## vacant O site near the interface of SiO2 on both polar faces of GaN, 1.8 Å into the amorphous SiO2 from interface 2, the N face, (000-1), of GaN against SiO2, at a site bonded to 1 Ga + 1 Si, Fermi level at the VBM of GaN, against O2 molecules
HSE results
remark: one site in one model; not checked against measurements
formation energy of the 0 charge state: 3.88 eV